Calculated properties

Compound & Case & Method & Remark & Result \\
\hline
(-111)-oriented monoclinic HfO2 after surface hydroxylation (2.3 × 10¹⁴ terminal and 2.3 × 10¹⁴ bridging OH groups/cm²) & surface Hf atom (bonded to 6 O, and to Cl of the adsorbate; 1.5 Å below the adsorbate-free surface's top heavy atom; one of 2 alike) beside reacted Si(nPr)Cl3 (split into C3H7Cl2Si (on Hf and O) and Cl (on Hf)), 0.76 nm⁻² coverage & r2SCAN ΔSCF on r2SCAN+rVV10 geometries & its lab check passed, but had no case like this; other products may be lower; less sure for a transition metal in a compound & XPS chemical shift of Hf 4f7/2 from the substrate component 0.09 eV; Hf 4f7/2 core-level shift excluding final-state screening, relative to the same line of the substrate 0.01 eV; final-state relaxation term in BE(Hf 4f7/2) − BE(substrate Hf 4f7/2) 0.08 eV \\
hydroxylated α-cristobalite SiO2(101) (single silanols, 4.9 OH/nm²) & Hf atom (in Br2HHfO; bonded to O and 2 Br, and to 2 O of the surface) of the adsorbed product of the step O-HfBr3* + H2O → O-HfBr2(OH)* + HBr (earlier: HfBr4 binds at O-H and loses Br as HBr), 0.61 nm⁻² coverage & PBEsol ΔSCF on r2SCAN+rVV10 geometries & not checked against measurements; the product may have lower forms; less sure for a transition metal in a compound & Hf 4f7/2 BE shift from Hf with 4 bonded Br neighbors in HfBr4 vapor -1.34 eV \\